Computed values

| Formula | Case | Theory | Remark | Result |
|---|---|---|---|---|
| a-Ga-Zn-O (cation ratio Ga:Zn = 1:2) | O atom (bonded to 4 Zn; 2.79 Å from the defect) at interstitial H (charge -1; as H on metal; nearest metals Zn at 1.7 Å, Ga at 1.7 Å, Zn at 2.7 Å, Zn at 3.0 Å and Zn at 3.1 Å) | DFT (r2SCAN) | such values missed their lab check; a learned potential made the glass; usually not the lowest form at this charge | ¹⁷O quadrupole coupling constant (C_Q) -1.01 MHz; electric-field-gradient (EFG) asymmetry η 0.54 |
| amorphous In-Ga-Zn oxide (In:Ga:Zn = 3:2:1) | O atom (bonded to 2 In and 2 Ga; 3.28 Å from the defect) at interstitial H (charge -1; as a hydroxyl; nearest metals Ga at 2.5 Å, Ga at 2.6 Å, Ga at 2.6 Å, In at 2.8 Å and In at 2.8 Å) | DFT (r2SCAN) | such values missed their lab check; a learned potential made the glass; it may ionize in a larger cell; metals trap two of the electrons, and in HSE06 such forms are almost never as stable as charge +1; includes a lasting rearrangement of the glass | ¹⁷O quadrupole coupling constant (C_Q) 2.89 MHz; electric-field-gradient (EFG) asymmetry η 0.38 |
| amorphous InGaZnO4 of low density (5.24 g/cm³) | O atom (bonded to 1 In, 1 Ga and 1 Zn; 2.60 Å from the defect) at an O vacancy with one H 2.4 Å away (charge -1; as H on metal; the missing O was bonded to 1 Ga and 2 Zn; the metals nearest to the vacant site are Zn at 1.5 Å, Ga at 1.6 Å, Zn at 1.6 Å, Zn at 3.5 Å and Ga at 3.6 Å) | HSE06 on r2SCAN geometries | such values missed their lab check; a learned potential made the glass; metals trap two of the electrons, and in HSE06 such forms are almost never as stable as charge +1 | ¹⁷O quadrupole coupling constant (C_Q) 5.21 MHz |
| a-In–Ga–Zn–O with cation ratio In:Ga:Zn = 5:1:6 | O atom (bonded to 1 In and 3 Zn at 1.92 to 2.27 Å), defect-free, quenched sample 6 | DFT (r2SCAN) | such values missed their lab check; a learned potential made the glass; the sign means little, as η is near 1 | ¹⁷O quadrupole coupling constant (C_Q) 1.13 MHz; electric-field-gradient (EFG) asymmetry η 0.92 |
| amorphous In-Zn oxide (In:Zn = 2:1) | O atom (bonded to 4 In and 1 Zn; 3.71 Å from the defect) at interstitial H (charge -1; as a hydroxyl; nearest metals In at 2.6 Å, In at 2.8 Å, In at 2.8 Å, In at 2.8 Å and In at 3.2 Å) | LAK on r2SCAN geometries | such values missed their lab check; a learned potential made the glass; it may ionize in a larger cell; metals trap two of the electrons, and in HSE06 such forms are almost never as stable as charge +1; includes a lasting rearrangement of the glass | ¹⁷O quadrupole coupling constant (C_Q) 1.60 MHz |
| amorphous In-Zn oxide (In:Zn = 5:1) | O atom (bonded to 3 In; to 4 In without the defect; 3.89 Å from the defect) at interstitial H (charge +1; as a hydroxyl; nearest metals Zn at 2.4 Å, In at 2.6 Å, In at 2.7 Å, In at 2.8 Å and Zn at 2.8 Å) | LAK on r2SCAN geometries | such values missed their lab check; a learned potential made the glass | ¹⁷O quadrupole coupling constant (C_Q) 3.18 MHz |
| a-In–Ga–Zn–O with cation ratio In:Ga:Zn = 3:1:1 | O atom (bonded to 3 In; 4.00 Å from the defect) at an O vacancy with one H 3.4 Å away (charge -1; as H on metal; the missing O was bonded to 2 In, 1 Ga and 1 Zn; the metals nearest to the vacant site are In at 1.9 Å, In at 1.9 Å, In at 2.5 Å, Zn at 2.5 Å and Ga at 3.3 Å) | DFT (r2SCAN) | such values missed their lab check; a learned potential made the glass; metals trap two of the electrons, and in HSE06 such forms are almost never as stable as charge +1 | ¹⁷O quadrupole coupling constant (C_Q) -3.25 MHz; electric-field-gradient (EFG) asymmetry η 0.82 |
| amorphous In-Ga-Zn oxide (In:Ga:Zn = 1:4:1) | O atom (bonded to 2 In and 2 Ga; 3.73 Å from the defect) at interstitial H (charge -1; as H on metal; nearest metals Ga at 1.7 Å, Ga at 1.8 Å, Ga at 2.6 Å, Zn at 2.7 Å and In at 3.1 Å) | HSE06 on r2SCAN geometries | such values missed their lab check; a learned potential made the glass; usually not the lowest form at this charge | ¹⁷O quadrupole coupling constant (C_Q) -2.86 MHz |
| a-Ga-Zn-O (cation ratio Ga:Zn = 1:1) | O atom (bonded to 1 Ga and 2 Zn at 1.83 to 1.98 Å), defect-free, quenched sample 4 | DFT (r2SCAN) | such values missed their lab check; a learned potential made the glass | ¹⁷O quadrupole coupling constant (C_Q) 4.83 MHz; electric-field-gradient (EFG) asymmetry η 0.05 |
| a-In-Zn-O (cation ratio In:Zn = 1:2) | O atom (bonded to 3 In at 2.08 to 2.16 Å), defect-free, quenched sample 5 | HSE06 on r2SCAN geometries | such values missed their lab check; a learned potential made the glass | ¹⁷O quadrupole coupling constant (C_Q) 5.25 MHz |
| amorphous In-Ga oxide (In:Ga = 2:1) | O atom (bonded to 2 In and 1 Ga; to 3 In without the defect; 2.10 Å from the defect) at an O vacancy (charge 0; the missing O was bonded to 2 In and 1 Ga; nearest metals In at 1.7 Å, In at 1.9 Å, Ga at 2.0 Å, In at 3.6 Å and In at 3.8 Å) | HSE06 on r2SCAN geometries | such values missed their lab check; a learned potential made the glass | ¹⁷O quadrupole coupling constant (C_Q) 3.95 MHz |
| amorphous Ga-Zn oxide (Ga:Zn = 5:1) | O atom (bonded to 2 Ga and 1 Zn; 3.71 Å from the defect) at interstitial H (charge +1; as a hydroxyl; nearest metals Ga at 2.3 Å, Zn at 2.3 Å, Ga at 2.6 Å, Ga at 2.7 Å and Ga at 2.8 Å) | HSE06 on r2SCAN geometries | such values missed their lab check; a learned potential made the glass; includes a lasting rearrangement of the glass | ¹⁷O quadrupole coupling constant (C_Q) 5.71 MHz |